DFT results

Within LDA, WNb (space group Pm-3m) is found to have a density of states N(E) averaged over approximately E$_{F}$ ± 0.2 eV of 0.541 states/eV per atom.
Within GGA-PBE, IrSn (space group P63/mmc) (on the lattice of AuSn) is found to have a density of states N(E) averaged over approximately E$_{F}$ ± 0.2 eV of 0.920 states/eV per atom, a mean magnitude of the group velocity on the Fermi surface of 3.751 10⁵ m/s, a spin polarization ratio near the Fermi energy of -15.04 % and a maximum site-projected spin moment of 0.120 μB.
Within vdW-DF-cx, Hf2ZrCN2 (space group P3m1) is found to have a density of states N(E) averaged over approximately E$_{F}$ ± 0.2 eV of 0.269 states/eV per atom.
Within LDA, AlCu (space group Pmma) is found to have a density of states N(E) averaged over approximately E$_{F}$ ± 0.2 eV of 0.193 states/eV per atom.
Within GGA-PBEsol, Be (space group P6$_{3}$/mmc) (-1.2% uniaxial strain along [0001]) is found to have a density of states N(E) averaged over approximately E$_{F}$ ± 0.2 eV of 0.062 states/eV per atom, a direction-averaged ω$_{p}$ of 5.846 eV, an in-plane Drude plasma frequency of 6.255 eV, a Drude plasma energy ħω_p along the c axis of 4.927 eV, a ρ$_{0λ}$ averaged over transport directions of 18.23 10⁻¹⁶ Ω m² and an in-plane ρ$_{0}$ × λ (⊥ c) of 16.35 10⁻¹⁶ Ω m².
Within GGA-PBE, fluorite-type VH$_{2}$ is found to have a density of states N(E) averaged over approximately E$_{F}$ ± 0.2 eV of 0.497 states/eV per atom and a mean magnitude of the group velocity on the Fermi surface of 3.286 10⁵ m/s.
rock salt ScS (at 8 GPa) was studied in LDA, where its density of states N(E) averaged over approximately E$_{F}$ ± 0.2 eV equals 0.441 states/eV per atom and its mean magnitude of the group velocity on the Fermi surface equals 8.313 10⁵ m/s.
TiTaAl2 (space group P4/mmm) was studied in GGA-PBE, where its density of states N(E) averaged over approximately E$_{F}$ ± 0.2 eV equals 0.679 states/eV per atom and its mean magnitude of the group velocity on the Fermi surface equals 4.036 10⁵ m/s.
Within GGA-PBE, LaRu$_{2}$Ge$_{2}$ (space group I4/mmm) is found to have a density of states N(E) averaged over approximately E$_{F}$ ± 0.2 eV of 0.493 states/eV per atom.
Within r²SCAN, NaTl-type LiZn (space group Fd-3m) is found to have a density of states N(E) averaged over approximately E$_{F}$ ± 0.2 eV of 0.292 states/eV per atom, a mean magnitude of the group velocity on the Fermi surface of 10.66 10⁵ m/s, a direction-averaged ω$_{p}$ of 8.084 eV and a ρ$_{0λ}$ averaged over transport directions of 8.449 10⁻¹⁶ Ω m².
LiIrGa2 (space group Fm-3m) was studied in LDA, where its density of states N(E) averaged over approximately E$_{F}$ ± 0.2 eV equals 0.379 states/eV per atom and its mean magnitude of the group velocity on the Fermi surface equals 8.292 10⁵ m/s.
YRu2P2 (space group I4/mmm) (on the lattice of YRu2Ge2) was studied in WC, where its density of states N(E) averaged over approximately E$_{F}$ ± 0.2 eV equals 0.410 states/eV per atom.
Within r²SCAN, VNbCN (space group R3m) is found to have a density of states N(E) averaged over approximately E$_{F}$ ± 0.2 eV of 0.412 states/eV per atom, a mean magnitude of the group velocity on the Fermi surface of 4.693 10⁵ m/s, a direction-averaged ω$_{p}$ of 5.105 eV, an in-plane Drude plasma frequency of 5.663 eV, a Drude plasma energy ħω_p along the c axis of 3.748 eV and a ρ$_{0λ}$ averaged over transport directions of 9.575 10⁻¹⁶ Ω m².
PtGa (space group P213) (on the lattice of PtAl) was studied in GGA-PBE, where its density of states N(E) averaged over approximately E$_{F}$ ± 0.2 eV equals 0.201 states/eV per atom.
Within r²SCAN, W$_{2}$IrAg (space group Pmm2) is found to have a density of states N(E) averaged over approximately E$_{F}$ ± 0.2 eV of 0.623 states/eV per atom, a mean magnitude of the group velocity on the Fermi surface of 4.112 10⁵ m/s, a modulus of rigidity (Hill average) of 122.7 GPa, an isotropic Young's modulus in the Voigt–Reuss–Hill (VRH) scheme of 321.9 GPa, a direction-averaged ω$_{p}$ of 4.845 eV and a ρ$_{0λ}$ averaged over transport directions of 10.24 10⁻¹⁶ Ω m².
Nb (space group Im-3m) (+1.5% biaxial strain in the (001) plane, other dimensions held) was studied in LDA, where its density of states N(E) averaged over approximately E$_{F}$ ± 0.2 eV equals 1.514 states/eV per atom, its mean magnitude of the group velocity on the Fermi surface equals 5.610 10⁵ m/s and its average in-plane stress (σ$_{xx}$ + σ$_{yy}$)/2 (tensile > 0) equals 6.095 GPa.
Within r²SCAN, Zr$_{2}$CN (space group R3m) is found to have a density of states N(E) averaged over approximately E$_{F}$ ± 0.2 eV of 0.359 states/eV per atom, a mean magnitude of the group velocity on the Fermi surface of 4.762 10⁵ m/s, a direction-averaged ω$_{p}$ of 3.948 eV, an in-plane Drude plasma frequency of 3.834 eV, a Drude plasma energy ħω_p along the c axis of 4.166 eV and a ρ$_{0λ}$ averaged over transport directions of 16.84 10⁻¹⁶ Ω m².
Within GGA-PBEsol, WSiAs (space group P4/nmm) is found to have a density of states N(E) averaged over approximately E$_{F}$ ± 0.2 eV of 0.503 states/eV per atom, a modulus of rigidity (Hill average) of 85.17 GPa, an isotropic Young's modulus in the Voigt–Reuss–Hill (VRH) scheme of 221.5 GPa, a C11 of 241.5 GPa, a C12 of 163.3 GPa and a C13 of 137.1 GPa.
Heusler MgNi$_{2}$In was studied in LDA, where its density of states N(E) averaged over approximately E$_{F}$ ± 0.2 eV equals 0.553 states/eV per atom and its mean magnitude of the group velocity on the Fermi surface equals 6.085 10⁵ m/s.
Within GGA-PBEsol, MoAg (space group Pmma) (on the lattice of MoIr) is found to have a density of states N(E) averaged over approximately E$_{F}$ ± 0.2 eV of 0.685 states/eV per atom and a mean magnitude of the group velocity on the Fermi surface of 4.622 10⁵ m/s.
kotulskite (PdTe) (space group P6$_{3}$/mmc) was studied in GGA-PBEsol, where its density of states N(E) averaged over approximately E$_{F}$ ± 0.2 eV equals 0.488 states/eV per atom, its mean magnitude of the group velocity on the Fermi surface equals 6.029 10⁵ m/s, its direction-averaged ω$_{p}$ equals 5.972 eV, its in-plane Drude plasma frequency equals 5.444 eV, its Drude plasma energy ħω_p along the c axis equals 6.908 eV and its ρ$_{0λ}$ averaged over transport directions equals 9.379 10⁻¹⁶ Ω m².
B2 RuAl was studied in GGA-PBE, where its density of states N(E) averaged over approximately E$_{F}$ ± 0.2 eV equals 0.813 states/eV per atom, its mean magnitude of the group velocity on the Fermi surface equals 5.450 10⁵ m/s, its direction-averaged ω$_{p}$ equals 7.688 eV and its ρ$_{0λ}$ averaged over transport directions equals 5.631 10⁻¹⁶ Ω m².
In experiments on unstrained CoSi2 (Fm-3m), the plasma energy is 5.8 eV (optical). fluorite-type CoSi$_{2}$ (+1.5% uniaxial strain along [001]) was studied in r²SCAN, where its density of states N(E) averaged over approximately E$_{F}$ ± 0.2 eV equals 0.324 states/eV per atom, its mean magnitude of the group velocity on the Fermi surface equals 7.806 10⁵ m/s, its direction-averaged ω$_{p}$ equals 6.509 eV, its in-plane Drude plasma frequency equals 6.458 eV, its Drude plasma energy ħω_p along the c axis equals 6.610 eV and its ρ$_{0λ}$ averaged over transport directions equals 9.416 10⁻¹⁶ Ω m².
CdSnS$_{2}$ (space group R3m) (on the lattice of CdZnS2) was studied in r²SCAN, where its density of states N(E) averaged over approximately E$_{F}$ ± 0.2 eV equals 0.395 states/eV per atom and its mean magnitude of the group velocity on the Fermi surface equals 4.600 10⁵ m/s.